DFT results

formula & space group & system & method & remark & result \\
\hline
CrCoCu$_2$O$_4$ & No. 12 & (001)-plane biaxial strain: +1.2% & DFT-PBEsol & - & lattice constant a 4.949 Å; lattice constant b 2.921 Å; lattice constant c 11.28 Å; density 6.149 g/cm³; mean distance to the nearest neighbour 1.855 Å; shortest distance from O to its first shell of neighbours 1.824 Å \\
MgCdS2 & R3m & at 1.5 GPa & DFT (LDA) & - & volume 22.7 Å³/atom \\
Fr2BiP2 & Fmmm & - & DFT-PBEsol & doubtful: the gap is so narrow that the bands may be crossed or inverted & computed band gap 0.09 eV \\
Al$_2$In$_4$PAs$_5$ & No. 156 & - & r²SCAN+rVV10 & - & volume 25.8 Å³/atom \\
In$_2$TiY$_2$ & No. 71 & - & AM05 & - & density of states within about 0.2 eV of the Fermi level 1.091 states/eV per atom; spin polarisation near the Fermi level 11.22 %; largest spin moment on one atom 0.828 μB \\
LiHBrI & No. 6 & - & SCAN & doubtful: it includes the strain energy of another functional's geometry & formation energy -0.86 eV/atom \\
Ir4Sn3Pb5 & P-43m & - & DFT-PBEsol & - & volume 23.0 Å³/atom \\
Al$_3$InBa & No. 22 & - & DFT-PBEsol & - & highest zone-centre vibration of the computed cell 349.2 cm⁻¹ \\
GaBP$_2$ & No. 160 & (10$\bar{1}$0)-plane biaxial strain: +0.5% & DFT (r2SCAN) & - & energy relative to the unstrained cell 0.674 meV/atom; mean in-plane stress, positive in tension 1.397 GPa \\
Sr2In2O5 & I-42m & - & HLE16 & - & mean electron effective mass 0.41 m_e \\
TiAl$_2$MgO$_6$ & No. 146 & -1.2% uniaxial strain parallel to [0001] & DFT-PBEsol & - & volume 9.2 Å³/atom \\
MoBiSr$_4$H$_4$ & No. 65 & - & DFT (r2SCAN) & doubtful: two programs disagree under PBEsol & largest spin moment on one atom 4.387 μB \\
Ti2SiN & R3m & - & rSCAN & - & formation energy -1.32 eV/atom \\
Ta$_2$Ca$_4$O$_9$ & No. 176 & - & r²SCANh+SOC & - & computed smallest direct gap 6.061 eV \\
Sc$_2$PSe & No. 12 & - & DFT-PBEsol & - & density of states within about 0.4 eV of the Fermi level 0.378 states/eV per atom; highest zone-centre vibration of the computed cell 312.8 cm⁻¹ \\
RuMn$_4$Ta & No. 216 & (111)-plane biaxial strain: -1% & hybrid DFT (HSE06) & - & lowest optical phonon at the zone centre (negative if imaginary) 154.8 cm⁻¹ \\
InCoSc$_2$ & No. 123 & (100)-plane biaxial strain: -1.5% & DFT (r2SCAN) & - & density of states within about 0.2 eV of the Fermi level 0.419 states/eV per atom; mean Fermi velocity 4.708 10⁵ m/s; spin polarisation near the Fermi level 0.15 %; largest spin moment on one atom 1.546 μB; energy relative to the unstrained cell 4.500 meV/atom; mean in-plane stress, positive in tension -2.591 GPa \\
magnesium metavanadate & No. 12 & - & DFT (r2SCAN) & doubtful: the cells may differ in a second way, such as a distortion that only some of them made, so their differences needn't come from the stated change & mean lattice thermal conductivity at 300 K 3.869 W/(m K); mean lattice thermal conductivity at 300 K with a single isotope of each element 3.880 W/(m K) \\
AgEuSF & No. 129 & - & LDA+U & - & largest spin moment on one atom 6.740 μB \\
GaZnLa & No. 129 & - & PET-OMAD-S (machine-learned potential) & - & bulk modulus 63 GPa \\
ordered Mg$_{0.5}$Zn$_{0.5}$Sc & No. 99 & - & DFT (r2SCAN) & - & resistivity times mean free path, ρλ (in the basal plane) 9.943 10⁻¹⁶ Ω m²; resistivity times mean free path, ρλ (along c) 26.01 10⁻¹⁶ Ω m² \\
ordered SnSe$_{0.5}$S$_{1.5}$ & No. 5 & - & DFT (r2SCAN) & - & highest zone-centre vibration of the computed cell 352.8 cm⁻¹; energy of mixing from SnSe2 and SnS2 in the I-42d structure 1.592 meV/atom \\
AuRb$_2$I & No. 166 & - & DFT-PBEsol & - & shear modulus (Hill average) 5.07 GPa; Young's modulus (Hill average) 13.16 GPa; elastic constant C11 17.46 GPa; elastic constant C12 6.07 GPa; elastic constant C13 9.18 GPa \\
Ba2InO3Br & P4/nmm & +2% biaxial strain in the (001) plane, other dimensions held & SOGGA11-X & - & computed band gap 5.08 eV \\
wolframite-type scandium tantalate & - & +1% uniaxial strain parallel to [100] & DFT-PBEsol & - & energy relative to the unstrained cell 0.569 meV/atom; uniaxial stress, positive in tension 1.600 GPa \\
Hf3C2N & I4/mmm & - & MS-PBEl & - & formation energy -1.28 eV/atom \\
ZnIr$_2$Hf & No. 123 & - & HSEsol+SOC & - & density of states within about 0.2 eV of the Fermi level 0.118 states/eV per atom \\
Sn$_8$Au$_2$PdNi & No. 139 & - & hybrid DFT (HSE06) & - & computed band gap 0.00 eV \\
ordered Zn$_{0.25}$Hg$_{0.75}$Se$_{0.25}$Te$_{0.75}$ & No. 160 & - & r²SCAN+SOC & doubtful: it includes the strain energy of another functional's geometry & formation energy -0.32 eV/atom \\
ordered Ba$_{0.5}$Sr$_{0.5}$PtGe$_3$ & No. 38 & -1% uniaxial strain parallel to [001] & DFT (r2SCAN) & - & volume 21.1 Å³/atom \\
ruthenium monosilicide & No. 62 & - & PBEsol+DMFT & - & largest lasting moment of a d shell in the paramagnet 0.095 μB; largest instantaneous moment of a d shell 1.437 μB; mass enhancement of the quasiparticles 1.150 \\
OsFrF$_6$ & No. 166 & - & MS0 & - & largest spin moment on one atom 2.261 μB \\